First-principles data

Q: What does HSE06-D3(BJ)//r²SCAN+rVV10 give for the etch step (*N)SiF3 + H2O(g) → *NH + SiF3(OH)(g) (H2O breaking the last Si-N back bond; once the site has reacted with 2 HF) on NH2/NH-terminated a-Si3N4 (4.3 NH2 nm⁻², 4.3 NH nm⁻²) (scission of the 1.67 Å bond at the Si with starting bonds Si-F 1.58, 1.58, 1.58 Å and Si-N 1.67 Å, in-plane cell area 1.16 nm²) (remark: r2SCAN+rVV10 missed its lab check on barriers; a lower path may exist; its edge-sharing tetrahedra may be unusually reactive; one patch of a glass that a learned potential made; one site of one small amorphous model; the surface is metastable, as it has a lower form)?
A: The Ea (from the adsorbed state) is 1.36 eV, the ΔETS vs. isolated reactants is 0.96 eV and the backward activation energy Ea,b (adsorbed products as reference) is 1.64 eV.

Task: estimate the HSE06-D3(BJ)//r²SCAN+rVV10 result for the reaction OH* + tBuOH → OtBu* + H2O (surface group's replacement) on hydroxylated β-Ga2O3(010) with 5.8 terminal and 5.8 bridging OH/nm² (A = 1.37 nm² per surface cell) (remark: not checked against measurements; the barrier may be largely the molecule's release from another site).
Answer: Ea from the adsorbed state 0.83 eV, energy of the transition state above the separated reactants -0.12 eV, energy barrier of the reverse surface reaction, from adsorbed products 0.70 eV and Ea,overall incl. desorption (largest energy increase from any state to a later one) 0.86 eV

Q: What does r²SCAN+rVV10 give for the etch step *TiF2 + HCl(g) → *TiF2-Cl + H (on 1 O) (HCl splitting its H-Cl bond) on anatase TiO2(101) fluorinated to 5.2 terminal plus 5.2 bridging F per nm² (simulation cell of 1.16 nm²) (remark: not checked against measurements)?
A: The Ea (from the adsorbed state) is 1.33 eV, the ΔETS vs. isolated reactants is 1.13 eV, the Ea (reverse) is 0.09 eV and the overall energy barrier (largest rise from any state to a later one) is 1.33 eV.

Task: estimate the rev-vdW-DF2//r²SCAN+rVV10 result for the ligand transfer Cl* + H(Me2amd) → Me2amd* + HCl (Me2amd = N,N'-dimethylacetamidinate), which hands Me2amd to a top Hf atom (originally bonded to 4 O and 3 Cl) on chlorinated monoclinic HfO2(-111), with 9.2 Cl per nm² (1.31 nm² cell) (remark: r2SCAN+rVV10 missed its lab check on barriers; a lower path may exist; a surface atom is also pulled from its site; includes the strain of a crowded layer; the saddle may be that of another motion).
Answer: Ea from the adsorbed state 2.15 eV and ΔETS (relative to the separated reactants) 1.72 eV

Task: estimate the RPBE//r²SCAN+rVV10 result for the reaction Ge2H6(g) → GeH3* + GeH3* (dissociative adsorption; GeH3 goes to the Ge atom and GeH3 to the P atom) at the two atoms of one dimer (bare Ge and bare P) on hydrogen-passivated (2×1) reconstruction of the germanium (001) surface, outside the reaction site (A = 2.56 nm² per surface cell) (remark: r2SCAN+rVV10 missed its lab check on barriers).
Answer: Ea from the adsorbed state 0.75 eV, energy of the transition state above the separated reactants 1.00 eV, energy barrier of the reverse step 0.93 eV and overall energy barrier (largest rise from any state to a later one) 1.00 eV

Task: estimate the RPBE//r²SCAN+rVV10 result for the reaction O-H* + Si(OMe)4 + H2O → O-Si(OMe)3* + MeOH + H2O (first ligand exchange) on α-cristobalite SiO2(101) with a single-silanol density of 4.9 nm⁻² (in-plane supercell area of 1.63 nm²) (remark: r2SCAN+rVV10 missed its lab check on barriers; the saddle covers only part of the step).
Answer: activation energy Ea measured from the adsorbed state 1.47 eV, ΔETS (vs. separated reactants) 1.14 eV and reverse energy barrier from the product state before desorption 1.59 eV

Task: estimate the rev-vdW-DF2//r²SCAN+rVV10 result for the reaction O-H* + Si2Cl6 → O-Si(SiCl3)Cl2* + HCl (first ligand exchange; SiCl3 = trichlorosilyl) on Ge(100)-(2×1), with one OH and one H on each dimer, and every OH on the same side of the row (1.28 nm² cell) (remark: r2SCAN+rVV10 missed its lab check on barriers; a barrierless path may exist; a lower path may exist).
Answer: energy barrier from a local minimum to a saddle point, largest along the path 0.30 eV, energy of the transition state above the separated reactants -0.40 eV, energy barrier of the reverse surface reaction, from adsorbed products 0.50 eV and Ea,overall incl. desorption (largest energy increase from any state to a later one) 0.30 eV

Task: estimate the RPBE//r²SCAN+rVV10 result for the ligand transfer F* + SiCl(CH3)3 → Cl* + SiF(CH3)3, which hands Cl to a top Al atom (originally bonded to 2 O and 2 F) on F-terminated α-Al2O3(0001) (10.2 F/nm²) (surface area of 1.37 nm² per cell) (remark: r2SCAN+rVV10 missed its lab check on barriers; the starting site has a lower form).
Answer: Ea from the adsorbed state 0.47 eV, ΔETS (relative to the separated reactants) 0.64 eV and transition-state energy relative to the adsorbed products 0.56 eV

Q: What does rev-vdW-DF2//r²SCAN+rVV10 give for the etch step (*Ge)(*GeH)(*Si)Si(OH) + HF(g) + HF(g) → (*Ge)(*Si)SiF(OH) + *GeH2 + HF(g) (HF breaking the Si-Ge dimer bond, with a second HF as the proton's relay) on Si0.5Ge0.5(100) fully covered by OH–Si–Ge–H dimers, with the adsorbates on alternating sides of the row (1.22 nm² surface cell, reaction at Si breaking its 2.46 Å bond, initial-state bond distances 1.66 Å (O), 2.36 Å (Si), 2.40 Å (Ge) and 2.46 Å (Ge)) (remark: r2SCAN+rVV10 missed its lab check on barriers; a higher saddle may lie on the way; one random arrangement of the alloy)?
A: The Ea (from the adsorbed state) is 1.46 eV.

Q: What does r²SCAN on r²SCAN+rVV10 geometries give for the reaction Si-C + H2S → Si-SH + H-C of one molecule with one Si-C bond in amorphous SiOCN with 11% H (modelled as Si40O40N18C10H14) (at the bond with the lowest transition state found) (remark: barely checked against measurements; the glass is a bond-switching model; probably about 0.2 eV too low, to judge by coupled cluster on molecules)?
A: The activation energy relative to the molecule's lowest-energy state next to the bond is 1.05 eV.

Q: What does rev-vdW-DF2 on r²SCAN+rVV10 geometries give for the reaction Hf-O + CH3OH → Hf-OCH3 + H-O of one molecule with one Hf-O bond in glassy HfSiO4 (one representative bond of length 2.19 Å between the attacked Hf (bound to 7 O) and the departing O (bound to 1 Si and 2 Hf, at 87° and 136° to the bond)) (remark: barely checked against measurements; a learned potential made the glass; other bonds change too; probably about 0.2 eV too low, to judge by coupled cluster on molecules; the search is unsure in glasses with a metal; includes the molecule's move from another atom, where it may react more easily; the attacked bond doesn't fully break)?
A: The activation energy relative to the molecule's lowest-energy state next to the bond is 2.87 eV.

Q: What does HSE06-D3(BJ)//r²SCAN+rVV10 give for the reaction O-SiMe2(NMe2)* + H2O → O-SiMe2(OH)* + HNMe2 (co-reactant's ligand exchange; following O-H* + SiMe2(NMe2)2 → O-SiMe2(NMe2)* + HNMe2; the grafted Si is bonded to one O of the surface) on a-InGaZnO4 slab with a surface OH concentration of 6.9 per nm² (in-plane supercell area of 1.16 nm²) (remark: r2SCAN+rVV10 missed its lab check on barriers; a higher saddle may lie on the way; one patch of a glass that a learned potential made)?
A: The energy barrier from an intermediate is 1.04 eV, the ΔETS (vs. separated reactants) is 0.35 eV and the backward barrier from an intermediate is 0.17 eV.